1. Tl3GeF7 in P4/mbm: GGA-PBEsol harmonic average of the effective mass of holes over crystal directions 1.143 mₑ
2. LiNbO2 (lithium niobium oxide) in P63/mmc: GGA-PBEsol harmonic average of the effective mass of holes over crystal directions 0.635 mₑ
3. ordered Sc0.5In0.5N in Fd-3m: GGA-PBEsol harmonic average of the effective mass of holes over crystal directions 0.627 mₑ, polycrystalline shear modulus in the Voigt-Reuss-Hill approximation 109.8 GPa, polycrystalline Young's modulus (Hill) 277.7 GPa, highest zone-center phonon frequency of the computed cell 585.8 cm-1, configurational energy (R-3m ordering taken as zero) 3.598 meV atom⁻¹, Voigt-Reuss-Hill Poisson ratio ν_VRH 0.264
4. SnBi2Sb2Te7 in P3m1: GLLB-SC harmonic average of the effective mass of holes over crystal directions 0.069 mₑ
5. Sr2TiSnO6 (strontium titanium tin oxide) in P4/mmm, +2.25% shear strain between [110] and [001]: GGA-PBEsol (remark: doubtful) harmonic average of the effective mass of holes over crystal directions 1.110 mₑ
6. MgSiN2 in R3m: LDA (remark: doubtful) harmonic average of the effective mass of holes over crystal directions 0.915 mₑ
7. delta-RbPbI3: RPBE (remark: doubtful) harmonic average of the effective mass of holes over crystal directions 0.867 mₑ
8. YTaBr2Cl6 in P1: PBE+D3(BJ) (remark: doubtful) harmonic average of the effective mass of holes over crystal directions 2.398 mₑ
9. MgInAlO4 in R3m: GGA-PBEsol harmonic average of the effective mass of holes over crystal directions 2.477 mₑ, polycrystalline shear modulus in the Voigt-Reuss-Hill approximation 66.67 GPa, polycrystalline Young's modulus (Hill) 175.6 GPa, elastic constant C11 245.5 GPa, elastic constant C12 125.3 GPa
10. Zn4S3Te in Cm: revPBE (remark: doubtful) harmonic average of the effective mass of holes over crystal directions 0.338 mₑ
11. CuAlSe2 (copper aluminum selenide) in R-3m: r²SCAN (remark: doubtful) harmonic average of the effective mass of holes over crystal directions 0.582 mₑ
12. smithsonite (ZnCO3), -3% biaxial strain in the (10-10) plane: GGA-PBEsol harmonic average of the effective mass of holes over crystal directions 1.520 mₑ, strain energy 13.38 meV atom⁻¹, direction-averaged in-plane stress σ_ip (positive for tension) -7.271 GPa